Simulation summary

1. Sc₂S₂Te in Immm, under biaxial strain of +3% in the (001) plane: r²SCAN total energy per atom referenced to zero strain 17.76 meV per atom, mean biaxial stress (tension positive) 3.693 GPa
2. Y2Co5P2 in P4/mmm, -1.5% biaxial strain in the (001) plane: SevenNet-0 (machine-learned potential) total energy per atom referenced to zero strain 1.219 meV per atom, mean biaxial stress (tension positive) -1.110 GPa
3. L10 TiIr, uniaxial strain ∥ [001]: -2.4%, transverse dimensions constant: r²SCAN (remark: doubtful) total energy per atom referenced to zero strain 10.24 meV per atom
4. LiLuCl₄ in I4₁/a, under biaxial strain of -1.2% in the (100) plane: MACE-MPA-0 (machine-learned potential) total energy per atom referenced to zero strain 1.946 meV per atom, mean biaxial stress (tension positive) -0.999 GPa
5. BaSrTi₂O₆ in P4/mmm, under biaxial strain of +0.8% in the (001) plane: rigid-ion Morse (force field) total energy per atom referenced to zero strain 1.149 meV per atom, mean biaxial stress (tension positive) 1.813 GPa
6. UCo2Si2 in Fmmm, +2% biaxial strain in the (001) plane: MACE-MPA-0 (machine-learned potential) total energy per atom referenced to zero strain 7.400 meV per atom, mean biaxial stress (tension positive) 3.987 GPa
7. Ga₂TeS in R3m, uniaxially strained by -1% along [11̄00]: r2SCAN+D3(BJ) total energy per atom referenced to zero strain 0.730 meV per atom, uniaxial tensile stress (negative in compression) -0.834 GPa
8. Mg₂Zn₃O₅ in Imm2, biaxially strained by -4.5% in the (001) plane, cell otherwise fixed: MACE-MPA-0 (machine-learned potential) total energy per atom referenced to zero strain 46.16 meV per atom, mean biaxial stress (tension positive) -14.63 GPa
9. Rh₅Al₃ in Cmmm, under biaxial strain of +1% in the (001) plane: MACE-MPA-0 (machine-learned potential) total energy per atom referenced to zero strain 2.539 meV per atom, mean biaxial stress (tension positive) 2.863 GPa
10. CrAu₂Ni in I4̄m2, uniaxially strained by -1.2% along [110]: MACE-MPA-0 (machine-learned potential) total energy per atom referenced to zero strain 1.170 meV per atom, uniaxial tensile stress (negative in compression) -2.070 GPa
11. La6Al2NO in Fm-3m, -3% biaxial strain in the (110) plane, other dimensions held: r²SCAN total energy per atom referenced to zero strain 26.47 meV per atom, mean biaxial stress (tension positive) -5.754 GPa
12. MgZn₃O₄ in Pm, uniaxially strained by +1.5% along [001]: PBEsol total energy per atom referenced to zero strain 0.923 meV per atom, uniaxial tensile stress (negative in compression) 1.778 GPa
13. ScVTa₂O₈ in P2, under biaxial strain of -1.5% in the (001) plane: PET-OMat-S (machine-learned potential) total energy per atom referenced to zero strain 5.302 meV per atom, mean biaxial stress (tension positive) -4.926 GPa
14. BaSrAgBi in F4̄3m, biaxially strained by +2% in the (111) plane, cell otherwise fixed: LDA total energy per atom referenced to zero strain 6.359 meV per atom, mean biaxial stress (tension positive) 1.580 GPa
15. Al3NbMo4 in P4/mmm, -1.5% biaxial strain in the (100) plane: PET-OMat-S (machine-learned potential) total energy per atom referenced to zero strain 8.967 meV per atom, mean biaxial stress (tension positive) -6.152 GPa
16. CoFe₅ in Amm2, uniaxially strained by +1.6% along [100]: MEAM (force field) total energy per atom referenced to zero strain 2.175 meV per atom, uniaxial tensile stress (negative in compression) 3.683 GPa
17. HfCuIr2Co2Al2 in P-4m2, +3% biaxial strain in the (001) plane: PET-OMAD-S (machine-learned potential) total energy per atom referenced to zero strain 15.64 meV per atom, mean biaxial stress (tension positive) 6.691 GPa
18. Pb3SnS4 in C2/c, -1.5% uniaxial strain along [001], other dimensions held: PBEsol total energy per atom referenced to zero strain 1.944 meV per atom, uniaxial tensile stress (negative in compression) -1.595 GPa
19. gamma-TiAl, +1.5% shear, axes [110] and [001]: PET-OMAD-S (machine-learned potential) total energy per atom referenced to zero strain 1.219 meV per atom, tangential stress 1.639 GPa
20. Sc5AlGaN7 in R3m, -1.5% biaxial strain in the (0001) plane, other dimensions held: MACE-MPA-0 (machine-learned potential) total energy per atom referenced to zero strain 8.539 meV per atom, mean biaxial stress (tension positive) -8.771 GPa
21. Co₃Ni₃Cu₂ in Pmn2₁, +1.5% shear, axes [010] and [100]: EAM (force field) total energy per atom referenced to zero strain 0.436 meV per atom, tangential stress 0.825 GPa
22. Ir₂NiCuAl₂ in P4mm, uniaxial strain ∥ [110]: -3.6%, transverse dimensions constant: MACE-MPA-0 (machine-learned potential) total energy per atom referenced to zero strain 20.76 meV per atom, uniaxial tensile stress (negative in compression) -15.05 GPa
23. ZnWO₄ in P2/c, uniaxially strained by +2% along [001]: PBEsol total energy per atom referenced to zero strain 2.588 meV per atom, uniaxial tensile stress (negative in compression) 3.981 GPa
24. Y₂AuPd₃ in P4mm, uniaxial strain ∥ [100]: +1.5%, transverse dimensions constant: r²SCAN total energy per atom referenced to zero strain 1.784 meV per atom, uniaxial tensile stress (negative in compression) 1.915 GPa